When the cesium potassium zinc fluoride Cs4KZn3F12 (Im-3m) is calculated with DFT (r2SCAN), the average QTAIM atomic volume of Cs is 30.3 Å3, the average QTAIM atomic volume of K is 16.8 Å3, the average QTAIM atomic volume of Zn is 8.7 Å3 and the average QTAIM atomic volume of F is 14.0 Å3.
When the rubidium strontium uranium oxide Rb4Sr3UO8 (R-3m) is calculated with DFT (r2SCAN), the average QTAIM atomic volume of Rb is 25.2 Å3, the average QTAIM atomic volume of Sr is 17.5 Å3, the average QTAIM atomic volume of U is 14.6 Å3 and the average QTAIM atomic volume of O is 17.0 Å3.
When the cesium lanthanum titanium oxide Cs2La2Ti3O10 (Fmm2) is calculated with DFT (r2SCAN), the average QTAIM atomic volume of Cs is 31.8 Å3, the average QTAIM atomic volume of La is 17.6 Å3, the average QTAIM atomic volume of Ti is 6.8 Å3 and the average QTAIM atomic volume of O is 12.9 Å3.
When MnNi2PdN (P4/mmm) is calculated with DFT (r2SCAN), the average QTAIM atomic volume of Mn is 9.6 Å3, the average QTAIM atomic volume of Ni is 10.4 Å3, the average QTAIM atomic volume of Pd is 17.6 Å3 and the average QTAIM atomic volume of N is 8.3 Å3.
We ran DFT (r2SCAN) on intermetallic Sr2Zn2Ga (C2/c) and found that its average QTAIM atomic volume of Sr is 21.6 Å3, its average QTAIM atomic volume of Zn is 26.8 Å3 and its average QTAIM atomic volume of Ga is 31.6 Å3.
When NaAgSbBr6 (P312) is calculated with r²SCAN+rVV10, the average QTAIM atomic volume of Na is 9.8 Å3, the average QTAIM atomic volume of Ag is 19.4 Å3, the average QTAIM atomic volume of Sb is 18.0 Å3 and the average QTAIM atomic volume of Br is 37.1 Å3.
We ran DFT (r2SCAN) on intermetallic Ca3Pd3Au (Cmcm) and found that its average QTAIM atomic volume of Ca is 14.4 Å3, its average QTAIM atomic volume of Pd is 28.1 Å3 and its average QTAIM atomic volume of Au is 28.2 Å3.
When the lanthanum copper telluride La3Cu2Te7 (Ama2) is calculated with r²SCAN+rVV10, the average QTAIM atomic volume of La is 22.5 Å3, the average QTAIM atomic volume of Cu is 15.6 Å3 and the average QTAIM atomic volume of Te is 38.7 Å3.
We ran r²SCAN+U on the magnesium nickel fluoride MgNiF4 (Cmmm) and found that its average QTAIM atomic volume of Mg is 4.5 Å3, its average QTAIM atomic volume of Ni is 8.8 Å3 and its average QTAIM atomic volume of F is 13.2 Å3.
When weberite-type Gd3NbO7 (Cmcm) is calculated with DFT (r2SCAN), the average QTAIM atomic volume of Gd is 14.4 Å3, the average QTAIM atomic volume of Nb is 8.9 Å3 and the average QTAIM atomic volume of O is 14.0 Å3.
When intermetallic V4Mo (R-3m) is calculated with DFT (r2SCAN), the average QTAIM atomic volume of V is 12.3 Å3 and the average QTAIM atomic volume of Mo is 19.4 Å3.
When AcCrO8P2 (P-3) is calculated with r²SCAN+U, the average QTAIM atomic volume of Cr is 7.6 Å3, the average QTAIM atomic volume of Ac is 20.9 Å3, the average QTAIM atomic volume of P is 2.8 Å3 and the average QTAIM atomic volume of O is 14.3 Å3.
When intermetallic EuMgAg5 (I-4m2) is calculated with DFT (r2SCAN), the average QTAIM atomic volume of Eu is 20.1 Å3, the average QTAIM atomic volume of Mg is 6.7 Å3 and the average QTAIM atomic volume of Ag is 23.0 Å3.
We ran DFT (r2SCAN) on Sc4SiC2Sb (P-6m2) and found that its average QTAIM atomic volume of Sc is 10.5 Å3, its average QTAIM atomic volume of Si is 28.1 Å3, its average QTAIM atomic volume of C is 17.9 Å3 and its average QTAIM atomic volume of Sb is 31.8 Å3.
We ran DFT (r2SCAN) on intermetallic CaAu4Al2 (I4/mmm) and found that its average QTAIM atomic volume of Ca is 12.6 Å3, its average QTAIM atomic volume of Au is 24.3 Å3 and its average QTAIM atomic volume of Al is 8.9 Å3.
When the hafnium niobium gallium carbide Hf4Nb2Ga3C3 (C2/c) is calculated with DFT (r2SCAN), the average QTAIM atomic volume of Hf is 13.5 Å3, the average QTAIM atomic volume of Nb is 14.0 Å3, the average QTAIM atomic volume of Ga is 21.9 Å3 and the average QTAIM atomic volume of C is 12.8 Å3.